With r²SCAN, we obtain for a (100)-oriented surface of La5NS4 (R-3m, rhombohedral) (13.6 Å thick film) a surface energy of 1.2 J/m².